We ran ωB97M(2)//PBE0-D3(BJ) on the gas-phase reaction TaO(NMe2)3 → Ta(O)H(NMe2)2 + MeN=CH2 (remark: not checked against measurements) and found that its 298 K reaction enthalpy is 186.9 kJ/mol. When the gas-phase reaction BCl2(OMe) → BHCl2 + HCHO is calculated with CCSD(T)//PBE0-D3(BJ) (remark: not checked against measurements), the 298 K reaction enthalpy is 219.5 kJ/mol. When the vapor-phase ligand metathesis of AlCl3 with Al(CH3)3 giving Al(CH3)Cl2 and Al(CH3)2Cl is calculated with ωB97M-V//ωB97X-D3(BJ) (remark: not checked against measurements), the ΔHr(T = 298 K) is -36.5 kJ/mol, the reaction Gibbs energy ΔrG at 100 °C and 1 bar is -43.8 kJ/mol, the reaction Gibbs energy ΔrG at 200 °C and 1 bar is -45.7 kJ/mol, the reaction Gibbs energy ΔrG at 300 °C and 1 bar is -47.6 kJ/mol and the reaction Gibbs energy ΔrG at 400 °C and 1 bar is -49.5 kJ/mol. When the gas-phase reaction cyclo[CH(SiH3)CHCHCHCH] → cyclo[C(SiH2)CHCHCHCH] + H2 is calculated with ωB97M-V//PBE0-D3(BJ) (remark: not checked against measurements), the ΔHr(T = 298 K) is 194.0 kJ/mol. We ran PBE0-D3(BJ) on the gas-phase reaction GeH3(OSiMe3) → GeH2 + SiMe3(OH) (remark: not checked against measurements) and found that its 298 K reaction enthalpy is 184.6 kJ/mol and its reaction entropy at a temperature of 298 K and a pressure of 1 bar is 148 J/(mol K). When the gas-phase reaction Al(C2H5)2(acac) → Al(C2H5)2 + acac (acac: acetylacetonate) is calculated with optB88-vdW//PBE0-D3(BJ) (remark: not checked against measurements), the ΔHr(T = 298 K) is 556.7 kJ/mol. When the oxidative addition reaction Rh(Me-amd)(CO)(g) + SiH4(g) → RhH(Me-amd)(SiH3)(CO)(g) (Me-amd: N,N'-dimethylacetamidinate) is calculated with PW6B95-D3(BJ)//ωB97X-D3(BJ) (remark: the same calculation in ωB97M-V missed its lab check on transition metals' reaction enthalpies; the bond is only partly broken in the product), the ΔHr(T = 298 K) is -150.9 kJ/mol. When the gas-phase reaction SiH3N(C(CH3)(NCH(CH3)2))(CH(CH3)2) → SiH3N(C(CH3)(NCH(CH3)2))(CHCH3) + CH3 is calculated with CCSD(T)//PBE0-D3(BJ) (remark: not checked against measurements), the ΔHr(T = 298 K) is 320.4 kJ/mol. When the gas-phase reaction cyclo[CH(CH2CH3)CH2CH2CH2CH2CH2] → cyclo[CH(CH2CH3)CH2CH2CH2CHCH] + H2 is calculated with r2SCAN-D4//PBE0-D3(BJ) (remark: not checked against measurements), the ΔHr(T = 298 K) is 122.8 kJ/mol. We ran r2SCAN-D4//ωB97X-D3(BJ) on the gas-phase oxidative addition Rh(Me-amd)(CO) + H2O → RhH(Me-amd)(OH)(CO) (Me-amd: N,N'-dimethylacetamidinate) (remark: the same calculation in ωB97M-V missed its lab check on transition metals' reaction enthalpies) and found that its ΔHr(T = 298 K) is -66.9 kJ/mol. When the gas-phase reaction Si3H8 → SiH3SiSiH3 + H2 is calculated with PBE0-D3(BJ) (remark: not checked against measurements), the ΔHr(T = 298 K) is 236.8 kJ/mol and the entropy change on reaction at a temperature of 298 K and a pressure of 1 bar is 127 J/(mol K). When CoCl2 + SiH3 → CoCl + SiH3Cl (abstraction, gas phase) is calculated with r2SCAN-D4//ωB97X-D3(BJ) (remark: the same calculation in ωB97M-V missed its lab check on transition metals' reaction enthalpies), the ΔHr(T = 298 K) is -33.0 kJ/mol. We ran r2SCAN+rVV10//PBE0-D3(BJ) on the gas-phase reaction SiF2I2 → SiF2I + I and found that its ΔHr(T = 298 K) is 296.8 kJ/mol. We ran PW6B95-D3(BJ)//ωB97X-D3(BJ) on gas-phase silyl group transfer between MoO2Br2 and SiH2Cl2 producing MoO2(SiHCl2)Br and HBr (remark: not checked against measurements; a species has a lower, rearranged form) and found that its ΔHr(T = 298 K) is 118.3 kJ/mol. We ran ωB97M-V//PBE0-D3(BJ) on the gas-phase reaction CH3C(CH2)NCH2 → CH2CNCH2 + CH3 (remark: not checked against measurements) and found that its ΔHr(T = 298 K) is 365.0 kJ/mol. When the gas-phase reaction AsH2(tBu) + NH3 → AsH2(NH2) + isobutane is calculated with ωB97M-V//PBE0-D3(BJ) (remark: not checked against measurements), the 298 K reaction enthalpy is 14.3 kJ/mol, the Gibbs free energy change of the reaction at 298 K and 1 bar is 9 kJ/mol, the Gibbs free energy change of the reaction at 500 K and 1 bar is 5 kJ/mol and the Gibbs free energy change of the reaction at 700 K and 1 bar is 3 kJ/mol. We ran rev-vdW-DF2//PBE0-D3(BJ) on the gas-phase reaction Al(C2H5)3 → AlH(C2H5)2 + C2H4 (remark: the same calculation in ωB97M-V missed its lab check) and found that its ΔHr(T = 298 K) is 112.9 kJ/mol. When the gas-phase reaction SeH(OEt) → Se + EtOH is calculated with PBE0-D3(BJ) (remark: not checked against measurements), the 298 K reaction enthalpy is 99.1 kJ/mol and the reaction entropy at a temperature of 298 K and a pressure of 1 bar is 118 J/(mol K). We ran PBE0-D3(BJ)//ωB97X-D3(BJ) on the gas-phase addition MoO2I2 + Si2H6 → Mo(SiH3O)2I2 (remark: not checked against measurements) and found that its ΔHr(T = 298 K) is -171.8 kJ/mol. We ran RPBE//PBE0-D3(BJ) on the gas-phase reaction cyclo[CH(SiI3)CHCHCHCH] → Cp + SiI3 (remark: not checked against measurements) and found that its ΔHr(T = 298 K) is 200.3 kJ/mol. When the vapor-phase ligand metathesis of B(CH3)3 with SiH2Cl2 giving BCl(CH3)2 and SiH2ClCH3 is calculated with PBE0-D3(BJ)//ωB97X-D3(BJ) (remark: not checked against measurements), the ΔHr(T = 298 K) is -11.6 kJ/mol. We ran ωB97M(2)//PBE0-D3(BJ) on the gas-phase reaction Mo((CH3)3CN)2(N(CH3)2)2 → Mo((CH3)3CN)2(CH3NCH2) + HN(CH3)2 (remark: not checked against measurements) and found that its ΔHr(T = 298 K) is 214.8 kJ/mol. We ran r2SCAN+rVV10//PBE0-D3(BJ) on the gas-phase reaction CH3CHCHC(CH3)O → CH3C(O)CHCHCH2 + H (remark: not checked against measurements) and found that its ΔHr(T = 298 K) is 329.0 kJ/mol. We ran ωB97M(2)//PBE0-D3(BJ) on the gas-phase reaction Nb(NtBu)(OtBu)3 → Nb(NtBu)(OH)(OtBu)2 + Me2C=CH2 (remark: not checked against measurements) and found that its 298 K reaction enthalpy is 82.4 kJ/mol. When the vapor-phase ligand metathesis of AlH(CH3)2 with SiH2Cl2 giving AlH(CH3)Cl and SiH2ClCH3 is calculated with PBE0-D3(BJ)//ωB97X-D3(BJ) (remark: not checked against measurements), the ΔHr(T = 298 K) is -82.2 kJ/mol. When the gas-phase reaction AlH(CH3)2 → Al(CH3)2 + H is calculated with ωB97M(2)//PBE0-D3(BJ) (remark: not checked against measurements), the ΔHr(T = 298 K) is 358.5 kJ/mol. When the gas-phase reaction InMe2(NHMe) → InHMe2 + HN=CH2 is calculated with CCSD(T)//PBE0-D3(BJ) (remark: not checked against measurements), the 298 K reaction enthalpy is 123.8 kJ/mol. When the gas-phase reaction TiHCl3 → TiCl2 + HCl is calculated with ωB97M-V//PBE0-D3(BJ) (remark: not checked against measurements; unsure, as CCSD(T) disagrees), the 298 K reaction enthalpy is 196.0 kJ/mol, the Gibbs free energy change of the reaction at 298 K and 1 bar is 151 kJ/mol, the Gibbs free energy change of the reaction at 500 K and 1 bar is 120 kJ/mol and the Gibbs free energy change of the reaction at 700 K and 1 bar is 90 kJ/mol. We ran ωB97M-V//ωB97X-D3(BJ) on the gas-phase abstraction Ru(EtCp)(dmpd) + H → Ru(cyclo[C(CHCH3)CHCHCHCH])(dmpd) + H2 (dmpd: 2,4-dimethylpentadienyl) (remark: this method missed its lab check on transition metals' reaction enthalpies) and found that its ΔHr(T = 298 K) is -52.1 kJ/mol, its reaction Gibbs energy ΔrG at 100 °C and 1 bar is -64.7 kJ/mol, its reaction Gibbs energy ΔrG at 200 °C and 1 bar is -68.1 kJ/mol, its reaction Gibbs energy ΔrG at 300 °C and 1 bar is -71.6 kJ/mol and its reaction Gibbs energy ΔrG at 400 °C and 1 bar is -75.1 kJ/mol. We ran ωB97M-V//ωB97X-D3(BJ) on the gas-phase reaction HfCpCl3 + SiH(OSiH3)3 → HfHCpCl2 + SiCl(OSiH3)3 (second reactant: a molecular model of a hydride; surface modeled: silica) (remark: not checked against measurements) and found that its ΔHr(T = 298 K) is 82.9 kJ/mol, its reaction Gibbs energy ΔrG at 100 °C and 1 bar is 77.4 kJ/mol, its reaction Gibbs energy ΔrG at 200 °C and 1 bar is 76.5 kJ/mol, its reaction Gibbs energy ΔrG at 300 °C and 1 bar is 75.6 kJ/mol and its reaction Gibbs energy ΔrG at 400 °C and 1 bar is 74.8 kJ/mol. We ran PBE0-D3(BJ) on the gas-phase reaction Ti(nPr)Cl3 → TiHCl3 + propene (remark: not checked against measurements) and found that its 298 K reaction enthalpy is 151.0 kJ/mol and its reaction entropy at a temperature of 298 K and a pressure of 1 bar is 163 J/(mol K). We ran r2SCAN-D4//PBE0-D3(BJ) on the gas-phase reaction ScCp3 + NH3 → ScCp2(NH2) + CpH (remark: not checked against measurements) and found that its 298 K reaction enthalpy is 15.4 kJ/mol.